Computed values

## Al6 Co1 Cu2 Ir5 (Pm, No. 6)
MACE-MPA-0 (machine-learned potential) results
alloy formation enthalpy from the R3m parent compounds Co3CuAl3 and Ir3CuAl3: -1.006 meV atom⁻¹

## Al6 Co5 Cu2 Ir1 (Pm, No. 6)
DFT-r2SCAN results
remark: doubtful
alloy formation enthalpy from the R3m parent compounds Co3CuAl3 and Ir3CuAl3: -21.03 meV atom⁻¹